- half-Heusler SnAuSc [F-43m], +3% axial strain along [001] at fixed cross-section: RPBE (remark: without LO-TO splitting) highest-frequency Γ mode without LO–TO splitting 181 cm⁻¹
- SnGeSe2 [Pmc21]: LDA G<sub>Hill</sub> 23.61 GPa, Young's modulus E in the Hill approximation 59.08 GPa, ν<sub>VRH</sub> 0.251
- Li<sub>2</sub>P<sub>3</sub> [C2/m]: PBE lattice parameter a 5.964 Å, lattice parameter b 15.33 Å, lattice constant c 4.531 Å, crystal density 1.861 g/cm^3, average nearest-neighbour interatomic distance 2.296 Å, conventional unit cell angle β 113.1 deg
- InScO<sub>3</sub> [R3c], -2.4% isotropic strain within the (0001) plane: PBEsol volume 11.9 A^3/atom
- TiPt3S4Se4 [P2/m], on the lattice of ZrPt3S4Se4: rVV10 average nearest-neighbour interatomic distance 2.511 Å, average of the 6 shortest interatomic distances from the Ti site 2.604 Å
- Al6As5Sb [P3m1], +1% biaxial strain in the (0001) plane: PET-MAD-S 1.6 (machine-learned potential) volume 24.3 A^3/atom
- InAuS<sub>2</sub> [P3m1]: PBE stiffness matrix element C33 14.69 GPa, stiffness matrix element C44 3.46 GPa
- GaCr<sub>3</sub>B<sub>4</sub> [Pmmm], +3.6% (001) biaxial strain, out-of-plane dimension fixed: SevenNet-l3i5 (machine-learned potential) energy relative to the unstrained structure 33.27 meV atom⁻¹, average in-plane stress (tensile positive) 15.34 GPa
- RuTiSr<sub>2</sub>S<sub>6</sub> [I4/m]: PBE lattice parameter a 6.141 Å, lattice constant c 10.86 Å, crystal density 4.191 g/cm^3, average nearest-neighbour interatomic distance 2.522 Å
- PtZrGe [F-43m]: r²SCAN hole effective mass (harmonic mean over directions) 0.369 m0
- IrRhO<sub>4</sub> [Pmn2<sub>1</sub>], +2.25% axial strain along [100] at fixed cross-section: PBEsol near-Fermi-level density of states (DOS, window half-width ≈ 0.4 eV) 0.527 states/eV per atom, energy relative to the unstrained structure 9.419 meV atom⁻¹, σ<sub>uniaxial</sub> (tensile > 0) 13.16 GPa
- B2 CdSc: PBEsol (remark: without LO-TO splitting) highest-frequency Γ mode without LO–TO splitting 177 cm⁻¹
- ordered Zr<sub>0.75</sub>Hf<sub>0.25</sub>O<sub>2</sub> [P-4m2]: PBEsol ΔH<sub>f</sub> -3.57 eV atom⁻¹
- WMoTe4 [P-6m2]: HSE06@PBE calculated smallest valence-to-conduction band gap at the same k-point 1.466 eV
- ordered GeZr<sub>0.5</sub>Ti<sub>0.5</sub>O<sub>4</sub> [Pmm2]: MACE-MPA-0 (machine-learned potential) (remark: doubtful: it relaxed to a cell whose proportions differ from the given one's by over 8%) volume 12.4 A^3/atom
- ilmenite-type NaNbO3 [R-3]: LDA (remark: doubtful: it includes the strain energy of another functional's geometry) energy relative to the Cmcm phase 5.60 meV atom⁻¹